{"compound": "an As vacancy near the interface of Al2O3 on In-terminated InAs(001)", "system": "2.0 Å into the InAs from interface 1, the upper cation-terminated (001) face of InAs against Al2O3, at a site bonded to 4 In", "method": "hybrid DFT (HSE06)", "remark": "one site in one model; one charge is only metastable; includes a wider rearrangement of the stack; the defect moves or rebonds away from this site; this method missed its lab check", "-1/-2 CTL relative to the InAs VBM [eV]": 1.87, "E_C − E_t (-1/-2, InAs) [eV]": -1.62, "thermodynamic transition level ε(-1/-2) relative to the valence band maximum of amorphous Al2O3 [eV]": 4.21, "depth of the (-1/-2) defect level below the conduction band edge of amorphous Al2O3 [eV]": 1.22}
{"compound": "near-interface In vacancy at HfO2 on In-terminated InAs(001)", "system": "0.2 Å deep in InAs from its bottom cation-terminated (001) interface with HfO2 (interface 2), site with 2 As and 3 O nearest neighbors", "method": "HISS", "remark": "one site in one model; one charge is only metastable; includes a wider rearrangement of the stack; the defect moves or rebonds away from this site; the same calculation in HSE06 missed its lab check", "-1/-2 CTL relative to the InAs VBM [eV]": 0.83}